Simulation summary

Crystal & Case & Functional & Remark & Initial-state ΔBE(Zn 1s) vs. the Zn mean in the defect-free film [eV] & Initial-state Zn 1s core-level shift (CLS) from the same atom's binding energy in the pristine structure [eV] \\
\hline
amorphous InGaZnO₄ generated with a cooling rate of 270 K/ps & Zn atom (bonded to 4 O; 3.66 Å from the defect) at interstitial H (charge +1; as a hydroxyl; nearest metals Ga at 2.3 Å, Ga at 2.5 Å, In at 3.2 Å, Ga at 3.4 Å and In at 3.5 Å) & r²SCAN & not checked against measurements; a learned potential made the glass; includes a lasting rearrangement of the glass; without the cell's charged background, about 0.2 eV higher per unit of positive charge; with the core hole its sign may differ & 0.31 & -0.11 \\